formula; case; theory; mean nearest-neighbour distance [Å]; smallest first-neighbour distance of silicon [Å]; distance from silicon to the furthest atom in its first coordination sphere [Å]
FeB-type HfSi; -3% biaxial strain in the (001) plane, other dimensions held; DFT (PBE); 2.528; 2.411; 2.839